Simulation summary

| formula | system | functional | remark | result |
|---|---|---|---|---|
| dimerized Si(100)-(2×1) surface saturated with one H atom per dimer atom | reaction Si-H* + SnCl4 → Si-Cl* + SnHCl3, surface cell area 1.18 nm² | r2SCAN+rVV10 | - | Si–Cl separation at the saddle point for the bond that forms 2.62 Å; Sn–H separation at the saddle point for the bond that forms 1.87 Å; Si–H separation at the saddle point for the bond that breaks 1.69 Å; Sn–Cl separation at the saddle point for the bond that breaks 2.57 Å; TS imaginary frequency (lower bound) 125 1/cm; ZPE correction to the transition-state energy, relative to the separated reactants -0.02 eV |
| OH-functionalized amorphous SiO2 at 4.1 OH/nm² | etch step (*O)2SiF2 + HCl(g) + NH3(g) → (*O)SiClF2 + *OH + NH3(g) (HCl breaking the Si-O back bond, with NH3 as the proton's relay; once the site has reacted with 1 HF), at the Si atom initially bonded to two F (1.57, 1.58 Å) and two O (1.60, 1.61 Å), 1.61 Å bond cleaved, 1.45 nm² surface cell | r2SCAN+rVV10 | one patch of a glass that a learned potential made; one site of one small amorphous model; the saddle covers only a later part of the step; the surface is metastable, as it has a lower form | Si-Cl distance at the transition state (a bond that the reaction forms) 2.07 Å; N-H distance at the transition state (a bond that the reaction forms) 1.02 Å; O-H distance at the transition state (a bond that the reaction forms) 1.05 Å; chlorine–hydrogen separation in the transition state for the bond that breaks 6.89 Å; nitrogen–hydrogen separation in the transition state for the bond that breaks 1.56 Å; silicon–oxygen separation in the transition state for the bond that breaks 2.43 Å |